Computed values

Crystal & Symmetry & Case & Theory & Remark & Result \\
\hline
Cs2RbFeF6 & Fm-3m & Cd incorporated on the Fe sublattice, 1 in 4 & r²SCAN & doubtful: the moment doesn't fit the electron count, so bands are partly filled on this k-mesh & total spin magnetic moment of the cell 14.11 Bohr magnetons; maximum site-projected spin moment 4.037 Bohr magnetons \\
LiBa3Ru2O9 & P-3m1 & neutral Ba vacancy (site 2 of 2), 30-atom cell, from the pure elements & GGA-PBEsol & - & ΔEf 7.20 eV \\